Simulation summary

According to DFT (PBE), Mo at the Zr position (MoZr) in HfZrC₂ (R-3m, rhombohedral) (+1% (0001) biaxial strain ({111} of the parent cubic lattice), 1 out of 8 replaced) has a substitutional energy of 2.01 eV. According to SevenNet-l3i5 (machine-learned potential), F at the O position (FO) in MgZnO₂ (R-3m, rhombohedral) (on 1 of 14 sublattice sites) has a substitutional energy of 0.50 eV. According to DFT (PBE), Sb substituting for Ge in GeSi2N4 (Cc) (1 in 4) has a substitutional energy of 3.69 eV. According to DFT (r2SCAN), As at the Sb position (AsSb) in SrCuSb (P6₃/mmc, hexagonal) (on 1 of 8 sublattice sites) (remark: doubtful) has a substitutional energy of -0.19 eV. At the rVV10 level, S at the Te position (STe) (site 2 of 4) in WMo₃Se₄Te₄ (P3m1, trigonal) (on 1 of 12 sublattice sites) shows a substitutional energy of -1.24 eV. According to vdW-DF-cx, C at the N position (CN) in a sheet of Y₂BNBr₂ (on 1 of 4 sublattice sites) (remark: doubtful: it includes the strain energy of another functional's geometry) has a substitutional energy of 2.26 eV. According to DFT (PBE), Ba at the Sr position (BaSr) in SrAl₂Si₂ (P-3m1, trigonal) (on 1 of 6 sublattice sites) has a substitutional energy of 0.22 eV. At the revPBE level, Bi at the As position (BiAs) (next to 4 Ga) in Ga₂AlAs₃ (P3m1, trigonal) (on 1 of 12 sublattice sites) (remark: doubtful: it includes the strain energy of another functional's geometry) shows a substitutional energy of 1.21 eV. According to DFT (PBEsol), Ga at the Si position (GaSi) (site 2 of 2) in WSiC₂ (P3m1, trigonal) (on 1 of 8 sublattice sites) (remark: doubtful: it includes the strain energy of another functional's geometry) has a substitutional energy of 1.57 eV. According to vdW-DF-C09, Ge at the P position (GeP) in GaAlPSb (R3m, rhombohedral) (on 1 of 7 sublattice sites) (remark: doubtful: it includes the strain energy of another functional's geometry) has a substitutional energy of 0.96 eV. According to DFT (PBEsol), P substituting for C (site 6 of 6) in SnSi5C6 (P3m1) (1 in 24) has a substitutional energy of 2.78 eV. According to MACE-MPA-0 (machine-learned potential), Se at the N position (SeN) (next to 1 Ga and 3 In) in InGaN₂ (R3m, rhombohedral) (on 1 of 14 sublattice sites) has a substitutional energy of 1.23 eV. According to DFT (PBE), Hf substituting for Ti in TaTiCN (P4/mmm) (1 in 8) (remark: doubtful) has a substitutional energy of 0.10 eV. According to SevenNet-l3i5+D3(BJ) (machine-learned potential), S at the N position (SN) (site 2 of 4) in InGa₅N₆ (R3, rhombohedral) (on 1 of 12 sublattice sites) has a substitutional energy of 0.27 eV. According to PBE+D3(BJ), Sn substituting for As (site 4 of 5) in Al7P2As5 (R3m) (1 in 15) (remark: doubtful: it includes the strain energy of another functional's geometry) has a substitutional energy of 2.46 eV. According to PBE+D3(BJ), Se at the Cl position (SeCl) in Na₂HCl (C2/m, monoclinic) (+0.5% (10-10) biaxial strain ({211} of the parent cubic lattice), 1 out of 9 replaced) (remark: doubtful: it includes the strain energy of another functional's geometry) has a substitutional energy of 3.62 eV. According to DFT (PBE), Cu at the Ni position (CuNi) in MnNiTi₂O₆ (R3, rhombohedral) (on 1 of 4 sublattice sites) has a substitutional energy of 0.35 eV. According to DFT (PBEsol), Pb at the Al position (PbAl) (3-fold site) in Al₂NP (P3m1, trigonal) (on 1 of 18 sublattice sites) (remark: doubtful: it includes the strain energy of another functional's geometry) has a substitutional energy of 1.87 eV. According to SevenNet-l3i5 (machine-learned potential), Ag at the Ru position (AgRu) in RuAl₂ (I4/mmm, tetragonal) ((001)-oriented, in-plane biaxial strain of -0.5%, 1 of 9 sites doped) has a substitutional energy of 2.21 eV. According to SCAN, P at the C position (PC) (next to 3 Ti and 3 Zr) in ZrTi₂C₃ (P-3m1, trigonal) (on 1 of 12 sublattice sites) (remark: doubtful: it includes the strain energy of another functional's geometry) has a substitutional energy of 0.68 eV. At the DFT (PBE) level, Ga substituting for Cd (next to 6 Se) in Cd3SSe2 (P-3m1) (1 in 12) shows a substitutional energy of -0.02 eV. At the DFT (PBE) level, Co substituting for Ni in NiSi2 (Fm-3m) (1 in 8) shows a substitutional energy of -0.65 eV. At the DFT (PBEsol) level, P substituting for C in Sr2Sc2CAs2 (P-6m2) (1 in 4) shows a substitutional energy of -3.34 eV. According to PET-MAD-S 1.6 (machine-learned potential), In at the Nb position (InNb) in NbWSe₃Te (P3m1, trigonal) (on 1 of 4 sublattice sites) (remark: doubtful: it includes the strain energy of another functional's geometry) has a substitutional energy of 3.04 eV.